First-principles data

r2SCAN meta-GGA predicts that a Ga atom (bonded to 4 O at 1.83 to 1.87 Å) (the lower in coupling of 2 such) in In-Ga-Zn oxide (amorphous, 1:4:1 metal atomic ratio) (quenched sample no. 8, free of defects) (remark: such values missed their lab check; a learned potential made the glass) has a gallium-71 quadrupolar coupling C_Q of -13.4 MHz and an asymmetry η_Q of the quadrupole coupling tensor of 0.36.